DFT results

Calculations on SnFe3Ge2 (space group P6/mmm) (-1% strain applied along the [11-20] axis) with PBEsol yield a frequency of the lowest Γ-point optical mode (negative values denote imaginary frequencies) of 87.84 cm^-1.

With r2SCAN, we obtain for MgGeP2O8 (space group C2/m) a frequency of the lowest Γ-point optical mode (negative values denote imaginary frequencies) of 157.7 cm^-1, an average κL at 300 K of 10.27 W/(m·K) and a κl,avg (300 K, no isotope scattering) of 10.42 W/(m·K).

With r2SCAN, we obtain for SrSc2O4 (space group Ama2) (+0.5% isotropic strain within the (010) plane) a frequency of the lowest Γ-point optical mode (negative values denote imaginary frequencies) of -50.40 cm^-1, a ⟨ε∞⟩ of 3.256 and a static refractive index n(0) averaged over directions of 1.805.

With PBEsol, we obtain for Li3MoO3F3 (space group R3) a frequency of the lowest Γ-point optical mode (negative values denote imaginary frequencies) of 153.6 cm^-1, a ⟨ε∞⟩ of 3.002, a static refractive index n(0) averaged over directions of 1.733 and a birefringence n∥ − n⊥ relative to the optic axis of -0.138.